HfZrCoCu (Amm2)
functional: r2SCAN meta-GGA
EFG tensor eigenvalue V_zz for Hf: 3.00 ×10²¹ V/m²
Hf-site field-gradient asymmetry parameter: 0.63
absolute value of the nuclear quadrupole coupling constant of hafnium: 244 MHz
position of the highest-frequency peak in the hafnium NQR spectrum: 50.2 MHz
EFG tensor eigenvalue V_zz for Zr: -4.35 ×10²¹ V/m²
Zr-site field-gradient asymmetry parameter: 0.43

Rh2ZnGa (P4/mmm)
functional: r2SCAN meta-GGA
EFG tensor eigenvalue V_zz for Ga: -1.01 ×10²¹ V/m²
Ga-site field-gradient asymmetry parameter: 0.00
absolute value of the nuclear quadrupole coupling constant of gallium: 4.19 MHz
position of the highest-frequency peak in the gallium NQR spectrum: 2.10 MHz

AcSi7P10 (P1)
functional: r2SCAN meta-GGA
EFG tensor eigenvalue V_zz for Ac: -10.7 ×10²¹ V/m²
Ac-site field-gradient asymmetry parameter: 0.74

LiPaF6 (R-3)
functional: r2SCAN meta-GGA
EFG tensor eigenvalue V_zz for Li: -0.008 ×10²¹ V/m²
Li-site field-gradient asymmetry parameter: 0.00
absolute value of the nuclear quadrupole coupling constant of lithium: 0.0081 MHz
position of the highest-frequency peak in the lithium NQR spectrum: 0.0041 MHz
EFG tensor eigenvalue V_zz for Pa: -2.22 ×10²¹ V/m²
Pa-site field-gradient asymmetry parameter: 0.00